[r²SCAN+D3(BJ)] Ga6Te2Se3S (space group Cm): mean interlayer spacing ⟨d⟩ = 7.260 angstrom
[r²SCAN+D3(BJ)] PdZrWSe6 (space group Cm): mean interlayer spacing ⟨d⟩ = 6.076 angstrom
[HSE06+D3] α-zirconium diiodide: mean interlayer spacing ⟨d⟩ = 7.641 angstrom